Simulation summary

At the r2SCAN level, Pd3In [No. 59] shows a volume of 16.0 A^3/atom.
At the PBEsol level, AlInTe2 [No. 23] shows a volume of 28.5 A^3/atom.
According to PBEsol, LaYO3 [No. 74] has a volume of 15.1 A^3/atom.
According to HISS, Ag3AuSn2 [No. 164] has a volume of 20.1 A^3/atom.